## CuAlTe2 (I-42d), (110) surface, 8.5 Å film
PBEsol results
surface energy: 0.41 J m-2

## In2GaP3 (Imm2)
PBE+D3(BJ) results
calculated lowest direct bandgap: 1.210 eV

## rutile GeO2 (P42/mnm), (101) surface, 7.3 Å film
r2SCAN results
E_vac − E_CBM: 5.07 eV

## Ta₂PdS₂Se₄ (C2/m, #12)
vdW-DF-C09 results
electronic density of states near the Fermi level (within about 0.2 eV): 0.189 states/eV per atom